DFT results

PtS2 [P-3m1], 2D sheet, 5L / PBE+D3(BJ) / hole mass (harmonic mean over directions) 1.563 m_e
C2P2Te, 2D sheet / DFT-PBE / computed band gap 0.00 eV
Al3ScO6 [Cm], neutral aluminum vacancy defect (Vac_{Al}) (site 2 of 3), supercell size: 30 atoms / r2SCAN+D3(BJ) / net spin moment of the cell 3 μB / largest spin moment on one atom 0.625 μB
In2GaAlAs4 [P-42m], neutral Ga interstitial, 32-atom cell, from the pure elements / PET-OMat-S (machine-learned potential) / formation energy 1.88 eV
CrMoB8 [C2/m], neutral boron vacancy defect (Vac_{B}) (site 2 of 4), supercell size: 30 atoms / DFT-PBE / mean outward shift of the defect site's first shell of neighbours 0.051 Å / largest shift of a host atom 0.229 Å
GeSb2Se4 [R3m], 2D sheet, 1 monolayer / rev-vdW-DF2 (remark: doubtful) / ionization potential 5.04 eV
Li4Ag4SO3 [Imm2] / DFT-PBE / mean distance from S to its 6 nearest neighbours 2.397 Å
Zn5S3Se2(11-20) surface [R3m], 5.8-Å-thick slab / DFT-PBEsol / ionization potential 6.01 eV
Bi2Sb2SeS3Te2, 2D sheet / WC (remark: doubtful) / electron affinity 4.72 eV
Ni2Pt2Co(010) surface [Imm2], 5.4-Å-thick slab / DFT-PBEsol / mean distance to the nearest neighbour 2.449 Å / distance between the film's outermost nuclei 3.678 Å / shortest distance between two atoms 2.366 Å
AlMn3Ni4 [Im-3m], neutral manganese-on-nickel antisite defect (Mn_{Ni}), supercell size: 32 atoms / DFT-r2SCAN / density of states within about 0.4 eV of the Fermi level 0.574 states/eV per atom / spin polarisation near the Fermi level -37.59 % / net spin moment of the cell 58.56 μB / largest spin moment on one atom 3.668 μB
ZnCd4S3Se2(100) surface [Imm2], 8.2-Å-thick slab / DFT-PBEsol / ionization potential 5.90 eV